First-principles data

At the PET-MAD-S 1.6 (machine-learned potential) level, orthorhombic CuLi4NI2 [Immm] (remark: without LO-TO splitting) shows a highest zone-center phonon of 618 cm⁻¹.
According to HSE06+BSE, MgAl2O4 [Cmcm] has a refractive index at 589 nm with excitons of 1.794. In the lab, MgAl2O4 (spinel, Fd-3m) shows a refractive index of 1.717 (single crystal, at 589 nm).